rev-vdW-DF2//r²SCAN+rVV10 gives the reaction Mo(cht)(CO)3 → Mo(cht)(CO)2* + CO* (and then CO leaves to the gas; Mo(cht)(CO)3 = tricarbonyl(cycloheptatriene)molybdenum) at a full inhibitor layer of pyridine (bound by pyridine → C5H4N* + ½ H2; 4.5 per nm²), less one molecule per cell, on pristine (100) surface of TiN (1.78 nm² cell) (remark: not checked against measurements) an energy of the adsorbed products relative to the separated reactants of 1.10 eV and a reaction energy from the separated reactants to the separated products of 0.88 eV.
transition-state theory on HSE06-D3(BJ)//r²SCAN+rVV10 gives the reaction O-[C3H9Si]* + InMe3 → O-InMe2* + [C3H9Si]Me (InMe3 = trimethylindium) at a full inhibitor layer of (dimethylamino)trimethylsilane (bound by SiMe3(NMe2) + H* → SiC3H9* + C2H7N; 2.5 per nm²), less one molecule per cell, on a-HfO₂ with an OH site density of 6.7 sites/nm² (1.19 nm² cell, gas at 10 Pa) (remark: not checked against measurements; one patch of a glass that a learned potential made; with estimated vibrations) a log10 of the first-order rate constant for reaction of the adsorbed species, in s⁻¹, at 250 °C of -11.9.
r²SCAN+rVV10 predicts that bis(ethylcyclopentadienyl)ruthenium adsorbed on a full inhibitor layer of aniline (bound by aniline → C6H6N* + H*; 1.4 per nm²), less one molecule per cell, on dried amorphous SiO2, with strained, exposed Si and 1.4 free OH per nm² (1.45 nm² cell) (remark: not checked against measurements; crowded by its periodic images; one patch of a glass that a learned potential made; the slab has a lower form) has a molecular ΔE_ads (negative for binding) of -1.11 eV.
transition-state theory on r²SCAN+rVV10 gives Hf(NO3)4 adsorbed on a full inhibitor layer of butanethiol (bound by BuSH → C4H9S* + ½ H2; 6.1 per nm²), less one molecule per cell, on W(110) (clean surface) (1.48 nm² cell, gas at 10 Pa) (remark: not checked against measurements; the adsorbed precursor is ionized, so this holds only at about one per cell; the reference layer relaxed to a lower form; with estimated vibrations) a log10 of the equilibrium fractional coverage of the molecular (non-dissociated) precursor state at 250 °C, ignoring its reactions of -4.0.
transition-state theory on optB88-vdW//r²SCAN+rVV10 gives bis(ethylbenzene)molybdenum adsorbed on Cu(111) (clean surface) (1.48 nm² cell, gas at 10 Pa) (remark: not checked against measurements; a structure isn't fully relaxed; crowded by its periodic images; the adsorbed molecule is an ion) a log10 of the equilibrium fractional coverage of the molecular (non-dissociated) precursor state at 250 °C, ignoring its reactions of -0.1.
r²SCAN+rVV10 predicts that tricarbonyl(trimethylenemethane)ruthenium adsorbed on a full inhibitor layer of CF3C2H4SH (bound by CF3C2H4SH → C3H4SF3* + ½ H2; 5.7 per nm²), less one molecule per cell, on bare Ru(0001) (1.57 nm² cell) (remark: the reference layer relaxed to a lower form) has a shortest distance from the molecule's O to an inhibitor's C of 2.88 Å and a net charge of the adsorbed molecule by Bader charge analysis of 0.02 e.